La-doped polar orthorhombic Hf$_{0.5}$Zr$_{0.5}$O$_{2}$ (Pca2₁) with La on 12.5% of cation sites and charge-compensating vacancies on 3.12% of O sites, (111) film at 0% biaxial strain, one quasi-random Hf14Zr14La4O62 cell, lowest unconstrained path found for polarization reversal in 32 formula units; r²SCAN+rVV10 (remark: the saddle is unconfirmed); V‡ per cation site 34.82 Å³; calculated bandgap energy (at the transition state) 4.09 eV